Calculations on a Ga atom (bonded to 4 O; 3.04 Å from the defect) at an O vacancy with one H 3.2 Å away (charge -1; as H on metal; the missing O was bonded to 3 In and 1 Ga; the metals nearest to the vacant site are Zn at 1.4 Å, In at 1.8 Å, In at 2.3 Å, Ga at 3.0 Å and Ga at 3.5 Å) in a-InGaZnO4 (low density, 5.53 g/cc) with r²SCAN (remark: such values missed their lab check; a learned potential made the glass; metals trap two of the electrons, and in HSE06 such forms are almost never as stable as charge +1; includes a lasting rearrangement of the glass) yield a NQCC C_Q for Ga-71 of -7.1 MHz and an electric field gradient asymmetry parameter of 0.52.
With HSE06 on r2SCAN geometries, we obtain for a Ga atom (bonded to 4 O; to 5 O without the defect; 3.92 Å from the defect) at an O vacancy (charge 0; the missing O was bonded to 2 In and 1 Ga; nearest metals Ga at 1.4 Å, In at 2.1 Å, In at 2.5 Å, Ga at 2.9 Å and Ga at 3.3 Å) in In-Ga-O in the amorphous phase (In:Ga at. ratio 1:2) (remark: such values missed their lab check; a learned potential made the glass; the sign means little, as η is near 1) a NQCC C_Q for Ga-71 of -23.8 MHz.
With LAK on r2SCAN geometries, we obtain for a Ga atom (neighbours O at 1.85, 1.86, 1.89 and 1.92 Å; nearest metal Ga at 2.80 Å; 3.62 Å from the defect) at interstitial H (charge +1; as a hydroxyl; nearest metals Ga at 2.3 Å, Ga at 2.3 Å, Ga at 2.5 Å, Ga at 2.5 Å and Ga at 3.1 Å) in am-Ga2O3 (remark: such values missed their lab check; a learned potential made the glass) a NQCC C_Q for Ga-71 of -22.2 MHz and an electric field gradient asymmetry parameter of 0.15.
With HSE06 on r2SCAN geometries, we obtain for a Ga atom (bonded to 5 O at 1.87 to 2.03 Å) in Ga-Zn-O in the amorphous phase (Ga:Zn at. ratio 5:1) (pristine structure from quench run 4) (remark: such values missed their lab check; a learned potential made the glass) a NQCC C_Q for Ga-71 of -21.8 MHz.
With r²SCAN, we obtain for a Ga atom (bonded to 4 O; 3.71 Å from the defect) at an O vacancy holding two H (charge +2; as one H on metal and a hydroxyl; the missing O was bonded to 2 In and 1 Ga; nearest metals Ga at 1.8 Å, In at 2.3 Å, In at 2.9 Å, In at 3.7 Å and Ga at 3.7 Å) in In-Ga-O in the amorphous phase (In:Ga at. ratio 1:1) (remark: such values missed their lab check; a learned potential made the glass; the sign means little, as η is near 1) a NQCC C_Q for Ga-71 of 18.1 MHz and an electric field gradient asymmetry parameter of 0.93.
With HSE06 on r2SCAN geometries, we obtain for a Ga atom (bonded to 5 O; to 4 O without the defect; 3.81 Å from the defect) at an O vacancy (charge 0; the missing O was bonded to 3 Ga; nearest metals Ga at 1.4 Å, Ga at 1.9 Å, Ga at 2.7 Å, Zn at 3.2 Å and Ga at 3.5 Å) in amorphous Ga-Zn oxide (Ga:Zn = 2:1) (remark: such values missed their lab check; a learned potential made the glass) a NQCC C_Q for Ga-71 of 8.7 MHz.
Calculations on a Ga atom (bonded to 5 O; 3.98 Å from the defect) at an O vacancy (charge +2; the missing O was bonded to 1 In and 2 Ga; nearest metals Ga at 1.9 Å, Ga at 2.3 Å, In at 2.5 Å, In at 3.0 Å and Ga at 3.2 Å) in In-Ga-Zn oxide (amorphous, 2:3:1 metal atomic ratio) with LAK on r2SCAN geometries (remark: such values missed their lab check; a learned potential made the glass) yield a NQCC C_Q for Ga-71 of 17.2 MHz.
With LAK on r2SCAN geometries, we obtain for a Ga atom (bonded to 4 O; 3.22 Å from the defect) at an O vacancy holding one H (charge -1; as H on metal; the missing O was bonded to 1 In and 2 Ga; nearest metals Ga at 1.9 Å, Ga at 1.9 Å, Zn at 3.0 Å, Ga at 3.1 Å and Ga at 3.2 Å) in In-Ga-Zn oxide (amorphous, 1:2:1 metal atomic ratio) (remark: such values missed their lab check; a learned potential made the glass; it may ionize in a larger cell; metals trap two of the electrons, and in HSE06 such forms are almost never as stable as charge +1; includes a lasting rearrangement of the glass) a NQCC C_Q for Ga-71 of 16.2 MHz.